{"formula": "K₂MnInCl₆", "sg": "P-1", "xc": "r²SCAN+U+rVV10 shifted to the HSE06 gap", "refractive index at long wavelengths": 1.80, "electronic permittivity": 3.25, "refractive index at 589 nm": 1.87, "birefringence at long wavelengths": 0.039, "birefringence at 589 nm": 0.077, "onset of direct absorption at 1 per μm [eV]": 2.53}
{"formula": "TiOsGe", "sg": "Ima2", "xc": "DFT-r2SCAN", "electrons per atom (filled shells, Ti 3d)": 2.9, "band centre from the Fermi level (filled shells, Ti 3d) [eV]": -2.39, "electrons per atom (filled shells, Os 5d)": 7.1, "band centre from the Fermi level (filled shells, Os 5d) [eV]": -3.03, "electrons per atom (filled shells, Ge 4s)": 1.3, "band centre from the Fermi level (filled shells, Ge 4s) [eV]": -10.09}
{"formula": "YFeF₅", "sg": "C2/c", "xc": "r²SCAN+U", "mean field temperature [K]": 8.7, "Curie Weiss temperature [K]": -8.7, "magnon bandwidth [meV]": 1.1, "fastest magnon speed [km/s]": 0.64}
{"formula": "ordered ScSe₀.₂S₀.₈", "sg": "Immm", "xc": "DFT-r2SCAN", "daylight through a 10 nm film [%]": 77, "width of hyperbolic range [eV]": 0.00, "mean interband ε2 from 800 to 2500 nm": 5.2}
{"formula": "Mg2AgGa3", "sg": "Fmmm", "xc": "DFT-r2SCAN", "reflectance (450 nm) [%]": 73, "reflectance (550 nm) [%]": 77, "reflectance (633 nm) [%]": 79, "reflectance (650 nm) [%]": 78}
{"formula": "CdGa₄Sb₄S", "sg": "R3m", "xc": "r²SCAN+rVV10", "electron mass (in the ab plane) [m_e]": 0.066, "electron mass (along c) [m_e]": 0.080}
{"formula": "La₂Pd₂In₃", "sg": "C2/m", "xc": "DFT-r2SCAN", "mean Bader charge (La) [e]": 1.37, "mean Bader charge (Pd) [e]": -1.08, "mean Bader charge (In) [e]": -0.19}
{"formula": "Zr2NiP", "sg": "Amm2", "xc": "DFT-r2SCAN", "states at the Fermi level per eV per atom of its element (Zr 4d)": 0.90, "states at the Fermi level per eV per atom of its element (Ni 3d)": 0.55, "states at the Fermi level per eV per atom of its element (P 3p)": 0.051}